Calculated properties

formula & symmetry & functional & remark & mixing energy relative to In$_4$Se$_3$S and Zn$_4$Se$_3$S in the Pm-3m structure [meV/atom] \\
\hline
ZnIn$_3$Se$_3$S & Pm-3m & PET-OMat-S (machine-learned potential) & doubtful: the cell and its end members may not have kept one structure & 2.014 \\